DFT results

| crystal | case | functional | remark | result |
|---|---|---|---|---|
| an isolated pair of neutral Ar and Os atoms | lowest electronic state found, relative to the separate atoms | scalar-relativistic r2SCAN | not checked against measurements | interatomic potential energy U(r) at r = 0.7 Å 605.4 eV; interatomic potential energy U(r) at r = 0.8 Å 365.5 eV; interatomic potential energy U(r) at r = 0.9 Å 224.1 eV |
| an isolated pair of neutral Cd and Au atoms | lowest electronic state found, relative to the separate atoms | scalar-relativistic PBE0 | not checked against measurements | interatomic potential energy U(r) at r = 1.5 Å 36.60 eV; interatomic potential energy U(r) at r = 1.6 Å 23.33 eV; interatomic potential energy U(r) at r = 1.8 Å 8.815 eV; interatomic potential energy U(r) at r = 2 Å 2.625 eV; interatomic potential energy U(r) at r = 2.2 Å 0.120 eV; interatomic potential energy U(r) at r = 2.4 Å -0.765 eV |
| an isolated pair of neutral Ti and Zn atoms | lowest electronic state found, relative to the separate atoms | scalar-relativistic MP2 | not checked against measurements | interatomic potential energy U(r) at r = 0.2 Å 11987.6 eV; interatomic potential energy U(r) at r = 0.25 Å 7279.9 eV; interatomic potential energy U(r) at r = 0.3 Å 4696.2 eV; interatomic potential energy U(r) at r = 0.35 Å 3202.9 eV; interatomic potential energy U(r) at r = 0.4 Å 2285.6 eV; interatomic potential energy U(r) at r = 0.45 Å 1634.7 eV |
| an isolated pair of neutral Kr and Pt atoms | lowest electronic state found, relative to the separate atoms | scalar-relativistic CCSD(T) | not checked against measurements; lacks spin-orbit coupling, which matters here | interatomic potential energy U(r) at r = 1.1 Å 144.3 eV; interatomic potential energy U(r) at r = 1.2 Å 91.14 eV; interatomic potential energy U(r) at r = 1.3 Å 57.93 eV; interatomic potential energy U(r) at r = 1.4 Å 36.76 eV; interatomic potential energy U(r) at r = 1.5 Å 23.09 eV; interatomic potential energy U(r) at r = 1.6 Å 14.23 eV |
| nitrogen–iodine neutral-atom pair in isolation | lowest electronic state found, relative to the separated-atom limit | scalar-relativistic Hartree-Fock | not checked against measurements | interatomic potential energy U(r) at r = 1.8 Å 0.655 eV; interatomic potential energy U(r) at r = 2 Å 0.129 eV |
| an isolated pair of neutral Cl and Ta atoms | lowest electronic state found, relative to the separate atoms | scalar-relativistic Hartree-Fock | not checked against measurements | interatomic potential energy U(r) at r = 0.7 Å 548.6 eV; interatomic potential energy U(r) at r = 0.8 Å 339.3 eV; interatomic potential energy U(r) at r = 0.9 Å 213.0 eV |
| chromium–manganese neutral-atom pair in isolation | lowest electronic state found, relative to the separated-atom limit | scalar-relativistic CCSD(T) | not checked against measurements; less sure, as one determinant describes the pair poorly | interatomic potential energy U(r) at r = 1.3 Å 8.232 eV; interatomic potential energy U(r) at r = 1.4 Å 4.607 eV |
| an isolated pair of neutral H and Mg atoms | lowest electronic state found, relative to the separate atoms | scalar-relativistic LDA | not checked against measurements | interatomic potential energy U(r) at r = 0.05 Å 2542.0 eV; interatomic potential energy U(r) at r = 0.07 Å 1641.4 eV; interatomic potential energy U(r) at r = 0.1 Å 997.6 eV; interatomic potential energy U(r) at r = 0.125 Å 710.7 eV; interatomic potential energy U(r) at r = 0.15 Å 527.0 eV; interatomic potential energy U(r) at r = 0.2 Å 312.8 eV |
| rubidium–barium neutral-atom pair in isolation | lowest electronic state found, relative to the separated-atom limit | scalar-relativistic LDA | not checked against measurements | interatomic potential energy U(r) at r = 2.4 Å 2.898 eV; interatomic potential energy U(r) at r = 2.6 Å 1.668 eV; interatomic potential energy U(r) at r = 2.8 Å 1.002 eV; interatomic potential energy U(r) at r = 3 Å 0.606 eV; interatomic potential energy U(r) at r = 3.25 Å 0.302 eV; interatomic potential energy U(r) at r = 3.5 Å 0.089 eV |
| beryllium–sodium neutral-atom pair in isolation | lowest electronic state found, relative to the separated-atom limit | scalar-relativistic MP2 | not checked against measurements | interatomic potential energy U(r) at r = 0.05 Å 9151.1 eV; interatomic potential energy U(r) at r = 0.07 Å 5875.3 eV; interatomic potential energy U(r) at r = 0.1 Å 3534.3 eV; interatomic potential energy U(r) at r = 0.125 Å 2495.5 eV; interatomic potential energy U(r) at r = 0.15 Å 1837.4 eV; interatomic potential energy U(r) at r = 0.2 Å 1088.8 eV |
| zinc–arsenic neutral-atom pair in isolation | lowest electronic state found, relative to the separated-atom limit | scalar-relativistic PBE0 | not checked against measurements | interatomic potential energy U(r) at r = 0.6 Å 866.4 eV; interatomic potential energy U(r) at r = 0.7 Å 506.5 eV; interatomic potential energy U(r) at r = 0.8 Å 296.2 eV; interatomic potential energy U(r) at r = 0.9 Å 171.4 eV; interatomic potential energy U(r) at r = 1 Å 102.7 eV; interatomic potential energy U(r) at r = 1.1 Å 63.89 eV |
| iron–indium neutral-atom pair in isolation | lowest electronic state found, relative to the separated-atom limit | scalar-relativistic MP2 | not checked against measurements; less sure, as one determinant describes the pair poorly | interatomic potential energy U(r) at r = 1.2 Å 64.71 eV; interatomic potential energy U(r) at r = 1.3 Å 44.01 eV; interatomic potential energy U(r) at r = 1.5 Å 18.62 eV; interatomic potential energy U(r) at r = 1.6 Å 11.18 eV |
| aluminum–germanium neutral-atom pair in isolation | lowest electronic state found, relative to the separated-atom limit | scalar-relativistic MP2 | not checked against measurements | interatomic potential energy U(r) at r = 1.8 Å 0.897 eV; interatomic potential energy U(r) at r = 2 Å -1.142 eV; interatomic potential energy U(r) at r = 2.2 Å -2.133 eV |
| gallium–antimony neutral-atom pair in isolation | lowest electronic state found, relative to the separated-atom limit | scalar-relativistic CCSD(T) | not checked against measurements | interatomic potential energy U(r) at r = 2.4 Å -1.348 eV |
| an isolated pair of neutral I and Lu atoms | lowest electronic state found, relative to the separate atoms | scalar-relativistic r2SCAN | not checked against measurements | interatomic potential energy U(r) at r = 1.5 Å 40.19 eV; interatomic potential energy U(r) at r = 1.6 Å 27.07 eV; interatomic potential energy U(r) at r = 1.8 Å 10.78 eV; interatomic potential energy U(r) at r = 2 Å 2.579 eV; interatomic potential energy U(r) at r = 2.2 Å -1.473 eV; interatomic potential energy U(r) at r = 2.4 Å -3.346 eV |
| neon–cobalt neutral-atom pair in isolation | lowest electronic state found, relative to the separated-atom limit | scalar-relativistic PBE0 | not checked against measurements | interatomic potential energy U(r) at r = 0.15 Å 9275.0 eV; interatomic potential energy U(r) at r = 0.2 Å 5263.8 eV; interatomic potential energy U(r) at r = 0.25 Å 3294.2 eV; interatomic potential energy U(r) at r = 0.3 Å 2222.0 eV; interatomic potential energy U(r) at r = 0.35 Å 1524.1 eV; interatomic potential energy U(r) at r = 0.4 Å 1043.2 eV |